Calculated properties

When LaInSi2 (P-3m1) (-4.5% biaxial strain in the (11-20) plane, other dimensions held) is calculated with PET-OMAD-S (machine-learned potential), the total energy per atom referenced to zero strain is 48.77 meV/atom and the average in-plane normal stress (+ tensile, − compressive) is -8.636 GPa.
We ran DFT-PBEsol on InGa3P3As (R3m) (-1.5% biaxial strain in the (0001) plane) and found that its total energy per atom referenced to zero strain is 5.162 meV/atom and its average in-plane normal stress (+ tensile, − compressive) is -2.567 GPa.
We ran HSE12s on MnGaGe (P4/nmm) (+2.25% shear strain between [110] and [001]) (remark: doubtful) and found that its total energy per atom referenced to zero strain is 1.018 meV/atom and its shear stress σ_s is 0.774 GPa.
When InAl3P3Sb (Pmm2) (+1.5% biaxial strain in the (001) plane) is calculated with PET-OMAD-S (machine-learned potential), the total energy per atom referenced to zero strain is 2.781 meV/atom and the average in-plane normal stress (+ tensile, − compressive) is 1.255 GPa.
When MgBi2HfO6 (R3) (+1.5% shear strain between [11-20] and [0001]) is calculated with DFT-r2SCAN, the total energy per atom referenced to zero strain is 0.340 meV/atom and the shear stress σ_s is 0.540 GPa.
When chalcopyrite CuAlSe2 (+1% biaxial strain in the (100) plane) is calculated with DFT-r2SCAN, the total energy per atom referenced to zero strain is 1.172 meV/atom and the average in-plane normal stress (+ tensile, − compressive) is 0.866 GPa.
When In3GaAl2N6 (P3m1) (-1.2% biaxial strain in the (0001) plane) is calculated with DFT-PBEsol, the total energy per atom referenced to zero strain is 3.707 meV/atom and the average in-plane normal stress (+ tensile, − compressive) is -3.854 GPa.
When Na (Im-3m) (-0.75% biaxial strain in the (111) plane) is calculated with DFT-HSE06 (remark: doubtful: the k-mesh, or the interpolation on it, may be too coarse), the total energy per atom referenced to zero strain is 0.247 meV/atom.
We ran DFT (LDA) on HfZrTi2S8 (P3m1) (-3% uniaxial strain along [11-20], other dimensions held) and found that its total energy per atom referenced to zero strain is 8.438 meV/atom and its longitudinal stress in uniaxial tension (+) or compression (−) is -4.756 GPa.
When Mn2CoSn (F-43m) (+2.4% uniaxial strain along [111], other dimensions held) is calculated with MACE-MPA-0 (machine-learned potential), the total energy per atom referenced to zero strain is 5.941 meV/atom and the longitudinal stress in uniaxial tension (+) or compression (−) is 5.539 GPa.
We ran DFT-PBEsol on CdBe2S2Se (Imm2) (+0.8% uniaxial strain along [100]) and found that its total energy per atom referenced to zero strain is 0.374 meV/atom and its longitudinal stress in uniaxial tension (+) or compression (−) is 0.832 GPa.
When ZnSeF (C2) (+0.8% biaxial strain in the (001) plane) is calculated with DFT-r2SCAN, the total energy per atom referenced to zero strain is 0.488 meV/atom and the average in-plane normal stress (+ tensile, − compressive) is 0.461 GPa.
When wurtzite GaN (P63mc) (+1.5% shear strain between [0001] and [1-100]) is calculated with Tersoff (force field), the total energy per atom referenced to zero strain is 0.657 meV/atom and the shear stress σ_s is 1.238 GPa.
When Y6MoO12 (R-3) (+4.5% shear strain between [11-20] and [1-100]) is calculated with PET-OMAD-S+D3(BJ) (machine-learned potential), the total energy per atom referenced to zero strain is 5.406 meV/atom and the shear stress σ_s is 2.913 GPa.
When Si3GeSn2 (I-4m2) (+1% biaxial strain in the (001) plane) is calculated with DFT (LDA), the total energy per atom referenced to zero strain is 1.652 meV/atom and the average in-plane normal stress (+ tensile, − compressive) is 1.146 GPa.
We ran AM05 on GaAs (P4_2/mnm) (+3.6% biaxial strain in the (001) plane) and found that its total energy per atom referenced to zero strain is 22.34 meV/atom and its average in-plane normal stress (+ tensile, − compressive) is 3.954 GPa.